r²SCAN+SOC run on C15 Mg2Th, neutral boron at an interstitial site, simulation box of 24 atoms finished: density of states within about 0.4 eV of the Fermi level = 0.828 states/eV per atom
r2SCAN run on Pd2Au4In5Sn3 (No. 1) (remark: doubtful: it includes the strain energy of another functional's geometry) finished: formation energy = -0.3 eV per atom